Within r²SCAN, C substituting for Si at the B20 CoSi(001)/N-terminated TiN(111) coincidence interface (solute on the most open Si site, one per 1.15 nm², 6:15 cell match, 0° rotation, TiN strain 1.5% and -2.4%) (remark: not checked against measurements; an idealized interface, with no sites tried inside the TiN; may not be fully relaxed; the host has moments that may be an artifact; the interface was relaxed in a higher electronic state) is found to have a ΔE_seg from a substitutional site in bulk CoSi (negative = attractive) of -1.23 eV.